* diamond (C), scandium substitutional, charge +1, no free-carrier scattering, 1e20 defects/cm³: PBEsol (partly with r2SCAN force constants) + T-matrix and Boltzmann transport (remark: the same calculation in r2SCAN missed its lab check on dopants that give free carriers; rough, as its electronic state depends on the k-points; rough, as it relaxed to another structure than r2SCAN's; that move may be an artifact of one k-point; rough, as its distortion may be an artifact of one k-point) lattice thermal conductivity at 300 K with a boundary scattering length of 20 nm 58.0 W m-1 K-1, lattice thermal conductivity at 300 K with a boundary scattering length of 100 nm 137 W m-1 K-1, lattice thermal conductivity at 300 K with a boundary scattering length of 1000 nm 231 W m-1 K-1
* sapphire (Al₂O₃), aluminum-site lead, charge +1, no free-carrier scattering, 1e20 defects/cm³, averaged over directions: r2SCAN + T-matrix and Boltzmann transport (remark: this method missed its lab check on dopants that give free carriers; the defect's scattering is probably a little low; may not be converged in the phonon mesh) lattice thermal conductivity at 300 K with a boundary scattering length of 20 nm 10.9 W m-1 K-1, lattice thermal conductivity at 300 K with a boundary scattering length of 100 nm 16.1 W m-1 K-1, lattice thermal conductivity at 300 K with a boundary scattering length of 1000 nm 21.6 W m-1 K-1